Computed values

| Compound | Symmetry | System | Theory | Remark | Result |
|---|---|---|---|---|---|
| Er2TeS2 | Immm | start: r²SCAN, carriers: holes | G0W0 from r2SCAN | without spin-orbit coupling | hole mass mh at the G_0W_0 level (min. over directions) 0.19 m0; G₀W₀ quasiparticle hole mass in the direction of largest mass 1.93 m0; G0W0 hole density-of-states effective mass 0.64 m0; assured G0W0 hole DOS effective mass 0.60 m0; Nv*K* (holes, G_0W_0) 1.8; assured Nv*K* for holes from single-shot GW 1.8 |
| zinc-blende GeSi | F-43m | start: r²SCAN, carriers: holes | G0W0 from r2SCAN | - | hole mass mh at the G_0W_0 level (min. over directions) 0.32 m0; G₀W₀ quasiparticle hole mass in the direction of largest mass 0.32 m0; assured G0W0 hole DOS effective mass 0.56 m0; Nv*K* (holes, G_0W_0) 2.3; assured Nv*K* for holes from single-shot GW 2.3 |